First-principles data

formula & case & theory & remark & quadrupole coupling C_Q of ²H [MHz] & field-gradient asymmetry η \\
\hline
amorphous InGaZnO4 & H atom (neighbours Ga at 1.76 Å (which has 4 O), In at 1.97 Å (5 O); nearest O at 2.47 and 2.51 Å) at interstitial H (charge -1; as H on metal; nearest metals Ga at 1.8 Å, In at 2.0 Å, Ga at 2.9 Å, In at 2.9 Å and In at 3.0 Å) & HSE06 on r2SCAN geometries & such values missed their lab check, which had only other elements; a learned potential made the glass; usually not the lowest form at this charge & 0.053 & 0.22 \\